First-principles data

According to rVV10, C4H8N10O8 (space group P-1) (at 6 GPa) has a harmonic mean of the directional hole effective masses of 2.607 m₀.